Within HSE06 ΔSCF on r2SCAN geometries, F on O's site next to Hf on Al's site in alpha-Al2O3 (R-3c) (charge -2, atom: F with 2 Al at 1.82 to 1.93 Å, 5 O at 2.16 to 2.36 Å and 1 Hf at 2.18 Å, part of the defect) (remark: such values missed their lab check, which had only other elements) is found to have a F 1s XPS chemical shift vs. F on the O site (q = +1) of -4.30 eV. The Mg-vacancy pair (Mg_{Hf}–Vac_{O}) in baddeleyite-type hafnia (on the O site with 3 Hf neighbours at a mean 2.08 Å, net spin 1 μB at charge -1 and 0 μB at charge -2, in a metastable form at charge -2) was studied in DD-r2SCAN + one-dimensional multiphonon theory with HSE06 coupling (remark: such values missed their lab check badly, and real capture can be far faster), where its direct MPE electron capture cross section at room temperature (initial charge -1) equals 3.5e-17 cm².